- PbMn<sub>4</sub>Se<sub>2</sub>Te<sub>3</sub> (I-4m2, no. 119): WC net magnetic moment 2.00 μB per atom